With DFT-r2SCAN, we obtain for Si3Sn (P-4m2) (+1.6% biaxial strain in the (001) plane) an E$_{strain}$ of 5.163 meV per atom and an average in-plane stress (σ$_{xx}$ + σ$_{yy}$)/2 (tensile > 0) of 2.158 GPa.
With HSE06@PBE, we obtain for PbZnZr$_2$O$_6$ (P4/mmm) (remark: doubtful: the step to a band edge, which was taken from another method's bands, may not hold here) a calculated energy gap of 1.1 eV.